Computed values

monoclinic Tl₃ScCl₆ (space group P2₁/c) by r2SCAN+rVV10 -> average volume per atom 29 Å3/atom
orthorhombic BeMnCrS₄ (space group Pnma) by r2SCAN meta-GGA -> average volume per atom 17 Å3/atom
tetragonal Rb₂MgCrF₆ (space group P4/mmm) by r2SCAN+U -> average volume per atom 14 Å3/atom
monoclinic NaCr₃O₈ (space group C2/m) by DFT (PBE) -> average volume per atom 14 Å3/atom